At the r²SCAN+rVV10//rev-vdW-DF2 level, the reaction RuCp2* → Ru(Cp)* + (Cp)* on Ru(0001) precovered with 7.5 CO per nm² (1.59 nm² cell) (remark: the same calculation in rev-vdW-DF2 missed its lab check on clean surfaces' barriers; any barrier to entering the layer is left out; DFT didn't follow the whole path) shows a transition-state energy referenced to the vapour-phase reactant of -0.63 eV.

At the RPBE//rev-vdW-DF2 level, the Cp loss from adsorbed molybdenocene dihydride, MoH2Cp2* → MoH2(Cp)* + (Cp)*, on O-precovered Mo(110) (6.8 O per nm²) (supercell area of 1.75 nm²) shows a transition-state energy referenced to the vapour-phase reactant of -1.26 eV.